DFT results

- Ir (space group Fm3̄m), Ti-O complex (substitutional Ti and off-center substitutional O on two Ir sites), 108-site supercell, 1.87 Å apart, on lattice sites 2.72 Å apart, sharing 2 host neighbours, O beside 2 Ir: DFT (r2SCAN) nearest O–Ir separation 2.02 angstrom, distance of the oxygen atom from its nominal lattice position 1.15 angstrom